Simulation summary

We ran RPBE on rescaled r2SCAN geometries on O trapped at a vacancy of N in Ta5N6 [P63/mcm] (O next to 5 Ta and 1 N, including the vacancy's formation, O taken from O2 gas, removed N referred to the pure element) (remark: not checked against measurements; the real crystal is probably full of vacancies, unlike this ideal one) and found that its E_sol (no ZPE) is -1.13 eV and its ZPE-corrected solution energy (ZPE from r2SCAN) is -1.10 eV.

When I in an interstitial position in iridium oxide [P4_2/mnm] (most stable site, I next to 3 O and 1 Ir, host Ir displaced off the lattice sites, I taken from HI with release of H2) is calculated with RPBE on rescaled r2SCAN geometries (remark: not checked against measurements; the small cell strains the interstitial, raising its energy), the E_sol (no ZPE) is 8.53 eV and the ZPE-corrected solution energy (ZPE from r2SCAN) is 8.57 eV.

We ran r2SCAN+rVV10 on r2SCAN geometries on an extra Pd atom in amorphous HfO2 (charge +1, Fermi level at mid-gap, mean over cells' lowest sites) (remark: not checked against measurements; a learned potential made the glass; the glass settled further in some cells) and found that its heat of solution relative to bulk Pd is 1.73 eV and its solution energy with a gas-phase Pd atom as reference is -2.71 eV.

We ran HSE06 on r2SCAN geometries on Ni_i in amorphous Nb2O5 (charge +2, Fermi level at mid-gap, mean over cells' lowest sites) (remark: not checked against measurements; a learned potential made the glass) and found that its solution energy with a gas-phase Ni atom as reference is -5.92 eV.

We ran r2SCAN meta-GGA on substitutional Y in hafnium [P6_3/mmc] (remark: not checked against measurements) and found that its heat of solution of Y from bulk yttrium is 0.48 eV.

When a Zn substitutional on Ta in tantalum nitride [P-62m] (the lowest of the inequivalent sites) is calculated with PBEsol on r2SCAN geometries (remark: not checked against measurements; may not be converged with the cell's size), the solution energy of Zn relative to bulk Zn and bulk Ta is 3.04 eV.

When an extra Ni atom in amorphous MgAl2O4 (charge +2, Fermi level at mid-gap, mean over cells' lowest sites) is calculated with r2SCAN+rVV10 on r2SCAN geometries (remark: not checked against measurements; a learned potential made the glass), the heat of solution relative to bulk Ni is 1.86 eV and the solution energy with a gas-phase Ni atom as reference is -2.99 eV.

We ran r2SCAN meta-GGA on an extra Mn atom in amorphous HfO2 (charge +1, Fermi level at mid-gap, mean over cells' lowest sites) (remark: not checked against measurements; a learned potential made the glass; an electronic state is unsure; the glass settled further in some cells; charge or spin leaves the guest in some cells) and found that its heat of solution relative to bulk Mn is 0.15 eV and its solution energy with a gas-phase Mn atom as reference is -3.08 eV.